Computed values

Task: estimate the HSE06, on the structure from r2SCAN result for Nb2CaO6 (space group P-3).
Answer: electronic permittivity in HSE06 3.93

Task: estimate the HSE06, on the structure from r2SCAN result for GaN (space group Pm-3n).
Answer: electronic permittivity in HSE06 4.33
In experiments on GaN (wurtzite, P63mc), the electronic permittivity is 5.47 (300 K).

Task: estimate the HSE06, on the structure from r2SCAN result for Ta2Li4O7 (space group P-1).
Answer: electronic permittivity in HSE06 3.49

Task: estimate the HSE06, on the structure from r2SCAN result for Na3Mg6AlP6O24 (space group R-3c).
Answer: electronic permittivity in HSE06 2.65

Q: What does HSE06, on the structure from r2SCAN+U give for NiBiO3 (space group P-1)?
A: The electronic permittivity in HSE06 is 6.69.

Q: What does HSE06, on the structure from r2SCAN give for Mo2SnO8 (space group P213)?
A: The electronic permittivity in HSE06 is 3.11.

Q: What does HSE06, on the structure from r2SCAN give for orthorhombic CaTiO3 (space group Pnma)?
A: The electronic permittivity in HSE06 is 5.05.
When CaTiO3 (Pnma) is measured, the electronic permittivity is 6 (300 K).

Task: estimate the HSE06, on the structure from r2SCAN result for α-Mo3Gd2O12.
Answer: electronic permittivity in HSE06 3.88

Task: estimate the HSE06, on the structure from r2SCAN+rVV10 result for HgCdTe2 (space group P-4m2).
Answer: electronic permittivity in HSE06 9.17

Task: estimate the HSE06, on the structure from r2SCAN+rVV10 result for TiTeSe2O8 (space group C2/c).
Answer: electronic permittivity in HSE06 4.18

Task: estimate the HSE06, on the structure from r2SCAN+rVV10 result for PoO4Se (space group Pmc21).
Answer: electronic permittivity in HSE06 4.68

Task: estimate the HSE06, on the structure from r2SCAN result for Au3GdO6 (space group R-3).
Answer: electronic permittivity in HSE06 6.19

Task: estimate the HSE06, on the structure from r2SCAN result for karrooite (Ti2MgO5).
Answer: electronic permittivity in HSE06 4.30